First-principles data

[HSE06 hybrid DFT] hexagonal perovskite NiBaO3, (11-20) slab, 5.6 Å slab: calculated minimum direct band gap = 3.333 eV
[HSE06 hybrid DFT] HfSc2Ge2 in P4/mbm, (100) slab, 10.7 Å slab: work function Φ = 3.60 eV
[DFT (PBEsol)] Rb2Pt3S4 in Fmmm, (110) surface, 5.5 Å film: electron affinity = 3.13 eV
[r2SCAN meta-GGA] Zn3MgO4 in Cmcm: unit-cell edge length a = 7.796 Å, b-axis length = 7.785 Å, length of lattice vector c = 6.505 Å, ρ_calc = 4.785 g/cm^3, mean nearest-neighbour (NN) spacing = 1.940 Å, smallest interatomic separation = 1.933 Å
[r2SCAN meta-GGA] Ruddlesden-Popper TiSr2O4, point defect Ru_Ti, sublattice concentration 1/5: ΔE_sub = 6.76 eV
[DFT-LDA] CdSn2O2Br2 in C2/m, sheet, 1 layer: ionization potential = 6.13 eV
[HSE06+D3] GaInSeTe in P3m1, two-dimensional crystal, 2L (remark: doubtful): electron affinity = 4.86 eV
[HSE06 hybrid DFT] Nb4N5 in I4/m, (110) slab, 14.5 Å slab (remark: doubtful: it includes the strain energy of another functional's geometry): γ_surf = 2.34 J m-2
[DFT (PBEsol)] Pt3Fe8Mn in Cmmm (remark: not the ground state): unit-cell edge length a = 5.137 Å, b-axis length = 15.44 Å, length of lattice vector c = 3.778 Å
[HSE06 hybrid DFT] PdZn8 in I4/mmm: calculated band gap = 0.00 eV
[rev-vdW-DF2] CaYPt4Sn2 in P-6m2, (11-20) surface, 6.8 Å film (remark: doubtful): density of electronic states g(E) within roughly 0.2 eV on either side of the Fermi level = 0.540 states/eV per atom
[revTPSS] Al4N2PAs in R3m, point defect Hg_Al (site 4 of 4), sublattice concentration 1/16: density of electronic states g(E) within roughly 0.4 eV on either side of the Fermi level = 0.099 states/eV per atom
[HSE06 hybrid DFT] Zr3Hf3CN5 in Pmm2, neutral point defect Hf_Zr (site 3 of 3), periodic cell with 24 atoms: density of electronic states g(E) within roughly 0.4 eV on either side of the Fermi level = 0.227 states/eV per atom
[r2SCAN+rVV10] Pd5Fe3 in Cmmm, neutral point defect V_Fe (next to 4 Fe and 8 Pd), periodic cell with 32 atoms: density of electronic states g(E) within roughly 0.4 eV on either side of the Fermi level = 0.667 states/eV per atom, spin polarisation in the vicinity of the Fermi level = -59.20 %, total magnetization of the cell = 43.34 μB, highest spin magnetic moment among all atomic sites = 3.501 μB
[SOGGA] tavorite FeLiSO4F in P-1, point defect Te_S, sublattice concentration 1/4 (remark: doubtful: the moment doesn't fit the electron count, so bands are partly filled on this k-mesh): total magnetization of the cell = 0.646 μB, highest spin magnetic moment among all atomic sites = 3.817 μB
[PET-OMat-S (machine-learned potential)] Zr3Ti3N in P1: E_form = -0.52 eV atom⁻¹